(NH4)3Al2(PO4)3 [C2/c] was studied in r²SCAN shifted to the HSE06 gap, where its RI at 589 nm (along c) equals 1.56, its refractive index at 589 nm normal to the bc plane equals 1.57 and its refractive index at 589 nm for light polarized along b equals 1.59.
BaCa2Al [P4/mmm] was studied in r2SCAN meta-GGA, where its width of the energy range where the principal components of Re ε differ in sign equals 0.14 eV and its avg. Im ε_inter for λ from 800 to 2500 nm equals 28.